## BaTl2Se4 in Cccm
PBEsol results
S-wave velocity of the polycrystalline material: 1.405 km/s
ΘD (elastic): 148.2 K

## HfZrPtS6 in P3m1, No. 156, +2.25% equibiaxial strain in (0001)
rVV10 results
wavenumber of the lowest-lying optical phonon at the Brillouin zone centre (negative if imaginary): 23.28 cm⁻¹

## PbGe4C in P3m1
HSEsol results
wavenumber of the lowest-lying optical phonon at the Brillouin zone centre (negative if imaginary): 30.93 cm⁻¹

## TiRu2Al3 in P4/mmm
HISS results
V/N: 14.0 Å3/atom

## ScHfCu2 in I4/mmm, No. 139
LAK results
N(E) within ~0.2 eV of EF: 0.744 states/eV per atom
average vF: 3.806 10⁵ m/s

## ZrAuHg4 in P6/mmm
SevenNet-l3i5 (machine-learned potential) results
remark: without LO-TO splitting
highest Γ-point phonon frequency: 113 cm⁻¹

## BeCdHgTe3 in P3m1, No. 156
r²SCAN results
average electron effective mass: 0.08 m_0

## CdSiN2 in I-42d, No. 122
PBEsol results
E_form: -0.69 eV atom⁻¹

## In3BNP3 in Cm, No. 8
MACE-MPA-0 (machine-learned potential) results
E_form: 0.03 eV atom⁻¹

## InTe-II
PET-OMAD-S (machine-learned potential) results
VRH shear modulus G: 17.02 GPa
E_Hill: 45.38 GPa
c11: 77.64 GPa
c12: 29.16 GPa
c44: 13.39 GPa
Poisson's ratio from the Hill-averaged bulk and shear moduli: 0.333

## ordered Mg0.25Hg0.375Zn0.375S in P3m1, No. 156
PET-OMAD-S+D3(BJ) (machine-learned potential) results
bulk modulus K: 68 GPa

## GaScIn2N4 in Cm
PBEsol on HSE06 bands + SOC results
directionally averaged electron mobility at 300 K: 929.7 cm²/(V s)
orientation-averaged mobility of holes at 300 K: 106.2 cm²/(V s)